Calculated properties

TaP (I41md), -3% biaxial strain in the (100) plane
functional: vdW-DF-cx
energy relative to the unstrained cell: 30.52 meV/atom
mean in-plane stress, positive in tension: -10.70 GPa

GaB3N2P2, two-dimensional (2D) nanosheet, uniaxial strain of +2% in the sheet plane, transverse to the shortest primitive vector
functional: GFN1-xTB (tight binding)
energy relative to the unstrained cell: 3.715 meV/atom
uniaxial stress, positive in tension: 2.797 N/m

Ca6MoWO12 (R-3), uniaxially strained by +2% along [11-20]
functional: PET-OMAD-S (machine-learned potential)
energy relative to the unstrained cell: 2.359 meV/atom
uniaxial stress, positive in tension: 2.815 GPa

Co (P4132), -3.6% biaxial strain in the (001) plane, other dimensions held
functional: MACE-MPA-0 (machine-learned potential)
energy relative to the unstrained cell: 45.88 meV/atom
mean in-plane stress, positive in tension: -20.24 GPa

Hf2TiSiO8 (Cmm2), ε_biax = -3% in the (001) plane, all other strains zero
functional: SevenNet-0 (machine-learned potential)
energy relative to the unstrained cell: 30.15 meV/atom
mean in-plane stress, positive in tension: -15.82 GPa

CoSb2-type IrN2, -2.25% biaxial strain parallel to (100)
functional: PBEsol
remark: doubtful: two programs disagree under PBEsol
energy relative to the unstrained cell: 29.72 meV/atom

orthorhombic BeSiN2 (Pna21), -2.4% uniaxial strain along [010], other dimensions held
functional: PBEsol
energy relative to the unstrained cell: 7.469 meV/atom
uniaxial stress, positive in tension: -11.98 GPa

KAlSe2 (I4/mcm), -1.2% biaxial strain parallel to (001)
functional: MACE-MPA-0 (machine-learned potential)
energy relative to the unstrained cell: 1.334 meV/atom
mean in-plane stress, positive in tension: -0.680 GPa